* Ga2PdSc8 (C2/m): r²SCAN calculated band gap 0.0 eV
* ReNa2KCs2O6 (C2/m): r²SCAN electrons per atom (filled shells, O 2p) 5.0, band centre from the valence band top (filled shells, O 2p) -1.69 eV
* W2YSi2C (P4/mmm): r²SCAN elastic constant (C11) 458 GPa, elastic constant (C12) 82.8 GPa, elastic constant (C13) 105 GPa, elastic constant (C33) 313 GPa, elastic constant (C44) 75.1 GPa, elastic constant (C66) 77.9 GPa
* LaAu2Zn6 (P4/mmm): r²SCAN mean Bader basin volume (La) 22.1 Å³, mean Bader basin volume (Au) 24.7 Å³, mean Bader basin volume (Zn) 14.9 Å³
* AuNi4Er (F-43m): r²SCAN interband ε2 (0.5 eV) 66, interband ε2 (0.75 eV) 49, interband ε2 (1 eV) 54, interband ε2 (1.25 eV) 41, interband ε2 (1.5 eV) 39, interband ε2 (2 eV) 24
* C7H16AgN3O4 (P-1): r2SCAN+rVV10 field gradient Vzz (Ag) -26.9 ×10²¹ V/m², field gradient's asymmetry (Ag) 0.08
* Au6Ag (P4/mmm): r²SCAN nearest neighbours (Au–Au) 2.79 Å, nearest neighbours (Ag–Au) 2.84 Å
* CuDyAs2 (P4/nmm): r²SCAN mean Bader basin volume (Dy) 16.0 Å³, mean Bader basin volume (Cu) 12.8 Å³, mean Bader basin volume (As) 22.7 Å³
* Pt2RuNbTa2 (Pmma): r²SCAN volume 16 Å³ per atom
* Ag7Mg2Ba3 (R-3m): r²SCAN permittivity at 633 nm (ε1) -14, permittivity at 633 nm (ε2) 13
* Heusler AlFeNi2: r²SCAN nearest neighbours (Ni–Al) 2.47 Å, nearest neighbours (Ni–Fe) 2.47 Å
* Sr6Se5 (C2/m): r2SCAN+rVV10 calculated least direct gap 0.47 eV